First-principles data

Within PBEsol, the lutetium osmium germanide LuOs2Ge2 (I4/mmm) is found to have a volume per atom of 17.2 Å3/atom. Within PBEsol, intermetallic Ni2AuCuSn4 (P-3m1) (remark: without LO-TO splitting) is found to have a top zone-centre optical mode of 240 cm^-1. Within r2SCAN, HfZr2Pd4As4 (Pm) is found to have a length of lattice vector a of 6.632 Å, a lattice constant b of 3.914 Å, a c lattice constant of 7.693 Å, a ρ_calc of 9.033 g/cm3, a ⟨dNN⟩ of 2.565 Å and an angle between the a and c axes of the conventional cell of 90.34 °. intermetallic Hf3Fe (P4/mmm) was studied in PBEsol, where its heat of formation equals -0.12 eV/atom. Within r2SCAN, the calcium mercury oxide Ca3HgO (Pm-3m) (with the lattice vectors of Ca3ZnO) (remark: doubtful) is found to have a VRH shear modulus G of 35.84 GPa, a Hill Young's modulus EH of 89.11 GPa, an elastic constant C11 of 90.84 GPa, an elastic constant C12 of 41.35 GPa, a ν_VRH of 0.243 and an isotropic aggregate VP of 4.575 km s⁻¹. Within MACE-MPA-0 (machine-learned potential), In8Ga2AsPSb8 (C222) is found to have a Debye characteristic temperature from elastic data of 198.8 K. Within LDA, C2H6Hg (P2_1/c) (remark: doubtful: it includes the strain energy of another functional's geometry) is found to have a heat of formation of -0.07 eV/atom. Within rVV10, C6H6F8O6 (C2/c) is found to have a shortest C–neighbor distance in the first coordination shell of 1.258 Å and a longest C–X distance (X = first-shell neighbor) of 1.378 Å. Within PBEsol, Ag2CuNTe4 (I-42m) is found to have a volume per atom of 25.0 Å3/atom. Lu3O (P63/mcm) (on the lattice of Sc3O) was studied in r2SCAN, where its D(E) averaged from about 0.2 eV below to about 0.2 eV above EF equals 0.769 states/eV per atom, its VRH shear modulus G equals 66.41 GPa, its Hill Young's modulus EH equals 169.5 GPa, its elastic constant C11 equals 218.0 GPa, its elastic constant C12 equals 97.26 GPa and its elastic constant C13 equals 73.08 GPa. Within GLLB-SC, CaPbSn2Te4 (P2/m) is found to have a calculated band-gap energy of 1.00 eV. Sb4TeSe3Cl4 (P3m1) (with the lattice vectors of Sb4TeSe3Br4) was studied in rVV10, where its average electron effective mass equals 0.25 m_e. Within r2SCAN, LiGe2P3 (Imm2) is found to have a volume per atom of 20.4 Å3/atom. intermetallic InBi (P4/mmm) (pressure: 2 GPa) was studied in r2SCAN, where its volume strain εV equals -4.124 %. intermetallic In3Pt2Ga4 (C2/m) (with the lattice vectors of Mg3Pt2Ga4) was studied in r2SCAN, where its calculated band-gap energy equals 0.00 eV. In3B3As4Sb2 (P3m1) was studied in PBEsol, where its heat of formation equals 0.35 eV/atom. intermetallic Ba2Ag4InSn3 (P-4m2) was studied in PET-OMAD-S (machine-learned potential), where its lowest optical-branch frequency at the BZ center (negative for an imaginary mode) equals 21.75 cm^-1. LiMnSbO (Pmma) (on the lattice of LiMnAsO) was studied in HSE06, where its calculated band-gap energy equals 0.00 eV. Within PET-OMAD-S (machine-learned potential), La2IrO5 (I4/m) (at 7.5 GPa) is found to have a volume per atom of 14.0 Å3/atom. Within SevenNet-l3i5 (machine-learned potential), the barium calcium tin oxide BaCaSn2O6 (R32) (remark: without LO-TO splitting) is found to have a top zone-centre optical mode of 693 cm^-1. Within B1WC, Ag2InGaTe4 (I-42m) is found to have a volume per atom of 31.0 Å3/atom. AsTe (Fm-3m) (+3.6% shear strain between [001] and [110]) was studied in LDA (remark: doubtful: the k-mesh, or the interpolation on it, may be too coarse), where its E(ε) − E(0) equals 0.467 meV atom⁻¹ and its shear stress equals 0.264 GPa. the niobium palladium selenide Nb2PdSe4 (C2/m) was studied in PBEsol+DMFT, where its long-time d-shell moment in the paramagnet (maximum over sites) equals 0.145 μ_B, its instantaneous d-shell moment (maximum over sites) equals 1.692 μ_B and its quasiparticle mass enhancement equals 1.124. TaTi2Si2C5 (P3m1) was studied in SOGGA11, where its volume per atom equals 12.3 Å3/atom. Within r2SCAN, K2TeI6 (I4/m) (on the lattice of K2TeAt6) is found to have a calculated min. direct gap of 2.042 eV. Within GAM, the vanadium molybdenum boride VMoB2 (Cc) is found to have a calculated band-gap energy of 0.00 eV. Within r2SCAN+SOC, intermetallic BaIrRh2In4 (R-3m) (under biaxial strain of +4.5% in the (11-20) plane) is found to have a D(E) averaged from about 0.2 eV below to about 0.2 eV above EF of 0.556 states/eV per atom. Within HSE06+D3(BJ), C4H6I2N2Zn (Cmcm) (pressure: 4 GPa) is found to have a calculated min. direct gap of 4.587 eV. the titanium telluride Ti7Te (Fm-3m) was studied in PBEsol+DMFT, where its long-time d-shell moment in the paramagnet (maximum over sites) equals 0.352 μ_B, its instantaneous d-shell moment (maximum over sites) equals 1.700 μ_B and its quasiparticle mass enhancement equals 1.247. Within MACE-MPA-0+D3(BJ) (machine-learned potential), CsMg3ZnPAs2 (Pmm2) (under biaxial strain of -1% in the (010) plane) is found to have an E(ε) − E(0) of 0.926 meV atom⁻¹ and a mean in-plane stress (negative in compression) of -0.633 GPa. Within MACE-MPA-0 (machine-learned potential), Cd3SSeTe (Imm2) is found to have a heat of formation of -0.57 eV/atom. the yttrium platinum arsenide YPt5As (P4/mmm) was studied in PET-OMat-S (machine-learned potential), where its elastic constant C44 equals 50.99 GPa, its ν_VRH equals 0.352, its isotropic aggregate VP equals 3.969 km s⁻¹, its polycrystalline transverse sound velocity equals 1.895 km s⁻¹ and its Debye characteristic temperature from elastic data equals 245.0 K.